Q: What does hybrid DFT (HSE06) give for an unsaturated bond on a Si atom bonded to three C atoms, close to the interface of SiO$_{2}$ on 4H-SiC(1$\bar{1}$00) (distance 0.3 Å from interface 1 into 4H-SiC) (remark: one site in one model)?
A: The net spin moment of the cell at charge -1 is 0.00 μB, the shortest interatomic distance from the Si atom to a bonded neighbour, C, charge state -1 is 1.99 Å and the atomic charge of Si in the intrinsic atomic orbital basis, charge state -1 is 0.30 e.